Calculated properties

clean TiN(100) surface, reaction [C5H8O2]H* + RuO4 → [C5H8O2]ORuO2(OH)* at a full inhibitor layer of pivalic acid (bound by tBuCOOH → C5H9O2* + ½ H2; 3.9 per nm²), 1.78 nm² supercell / r2SCAN+rVV10 (remark: not checked against measurements; an unconfirmed saddle; its electronic state is in doubt; the adsorbed precursor is ionized, so this holds only at about one per cell; the reference layer relaxed to a lower form) / activation barrier from the adsorbed state 1.52 eV
bare α-MoO3(010), ligand transfer O* + COCl2 → O-COCl* + Cl*, which hands Cl to a top Mo atom (originally bonded to 6 O), 1.29 nm² cell / HSE06-D3(BJ)//r2SCAN+rVV10 (remark: not checked against measurements; the slab may be too thin) / activation energy from the adsorbed state 2.00 eV / transition-state energy relative to the separated reactants 1.69 eV / barrier height for the reverse reaction 1.17 eV / highest overall barrier between any state and a later state on the energy profile 2.00 eV
otherwise H-terminated Si(001)-(2×1), reaction AsH2* + H* → AsH* + H2(g) (elimination from an adsorbed fragment; the group's H leaves with the other site's H, and its As atom bonds to that site) at the two atoms of one dimer (Si-AsH2 and Si-H), 2.36 nm² surface cell / HSE06-D3(BJ)//r2SCAN+rVV10 (remark: not checked against measurements; a structure isn't fully relaxed) / forward activation energy 2.51 eV / reverse barrier from the adsorbed products 1.60 eV
amorphous SiO2 surface bearing 4.1 OH groups per nm², reaction O-H* + O-BCl2* → (O)2BCl* + HCl (later ligand exchange; following O-H* + BCl3 → O-BCl2* + HCl; the grafted B is bonded to one O and one OH of the surface), 1.45 nm² surface cell / HSE06-D3(BJ)//r2SCAN+rVV10 (remark: r2SCAN+rVV10 missed its lab check on barriers; one patch of a glass that a learned potential made) / forward activation energy 0.60 eV / reverse barrier from the adsorbed products 0.89 eV
H-terminated GaN(0001) apart from the reaction site, reaction NH3(g) + CH3* → NH2* + CH4(g) (exchange with a surface group; the molecule's H atom bonds to the surface group's C atom, and the rest of the molecule stays on the surface) at a surface B atom next to Ga, 0.75 ML H coverage, H on an adjacent Ga, 1.05 nm² surface cell / ωB97M-V//r2SCAN+rVV10 (remark: not checked against measurements) / activation energy from the adsorbed state 2.14 eV / transition-state energy relative to the separated reactants 0.18 eV / reverse barrier from the adsorbed products 1.37 eV
otherwise H-terminated Ge(001)-(2×1), reaction SiH3* + H* → SiH2* + H2(g) (elimination from an adsorbed fragment; the group's H leaves with the other site's H) at the two atoms of one dimer (Ge-SiH3 and Ge-H), 2.56 nm² surface cell / rev-vdW-DF2//r2SCAN+rVV10 (remark: not checked against measurements; a spin crossing wasn't calculated) / forward activation energy 2.07 eV / overall kinetic barrier for reaction and desorption (largest cumulative climb between any state and a later one) 2.17 eV
amorphous phase of HfSiO4, reaction Si-O + H2O → Si-OH + H-O of one molecule with one Si-O bond, one site picked for a low-lying product, d(Si–O) = 1.68 Å, ∠Si–O–Si = 130°, attacked Si bound to 4 O, leaving O to 2 Si / PBE0-D3(BJ) on r2SCAN+rVV10 geometries (remark: barely checked against measurements; a learned potential made the glass; other bonds change too; probably about 0.2 eV too low, to judge by coupled cluster on molecules; the search is unsure in glasses with a metal; includes the molecule's move from another atom, where it may react more easily) / E_a (from the molecule's lowest state next to the bond) 3.17 eV
α-AlF3(01-12) at its sixfold site, ligand transfer F* + Hacac → acac* + HF, which hands acac to a top Al atom (originally bonded to 6 F), 1.92 nm² cell / HSE06-D3(BJ)//r2SCAN+rVV10 (remark: r2SCAN+rVV10 missed its lab check on barriers; a lower path may exist; the barrier may be largely the molecule's release from another site) / activation energy from the adsorbed state 2.19 eV / transition-state energy relative to the separated reactants -0.03 eV / reverse barrier from the adsorbed products 2.12 eV
Si(001)-(2×1):H with a single C atom directly beneath the reaction site, reaction BH3(g) + H* → BH2* + H2(g) (exchange with a surface group; the two bonds swap partners) at a surface Si atom, 2.36 nm² surface cell / RPBE//r2SCAN+rVV10 (remark: not checked against measurements; a barrierless path may exist; a higher saddle may lie on the way; the saddle covers only a later part of the step; the saddle may be that of another motion) / energy barrier measured from the start of the path 0.33 eV / transition-state energy relative to the separated reactants 0.17 eV / reverse barrier from the adsorbed products 0.17 eV
bare W(110), reaction Hf(OiPr)4 → C12H27HfO4* + H* (by C-H scission; Hf(OiPr)4 = tetraisopropoxohafnium), 1.48 nm² cell / optB88-vdW//r2SCAN+rVV10 (remark: r2SCAN+rVV10 missed its lab check on barriers) / activation barrier from the adsorbed state 0.70 eV / transition-state energy relative to the separated reactants -2.87 eV
a-Ta2O5 with an OH site density of 4.7 sites/nm², reaction O-H* + HfCpCl3 → O-HfCl3* + CpH (HfCpCl3 = trichloro(cyclopentadienyl)hafnium), 1.27 nm² supercell / ωB97M-V//r2SCAN+rVV10 (remark: r2SCAN+rVV10 missed its lab check on barriers; includes a surface proton's move; one patch of a glass that a learned potential made; other bonds change too; the slab has a lower form) / activation barrier from the adsorbed state 1.52 eV
Si(110) surface with all other surface sites capped by H, reaction BH3(g) → BH2* + H* (dissociative adsorption) at two bonded surface atoms (bare Ge and bare Ge), 1.25 nm² surface cell / HSE06-D3(BJ)//r2SCAN+rVV10 (remark: r2SCAN+rVV10 missed its lab check on barriers) / activation energy from the adsorbed state 0.07 eV / transition-state energy relative to the separated reactants -1.22 eV / reverse activation barrier E_a(rev) 0.32 eV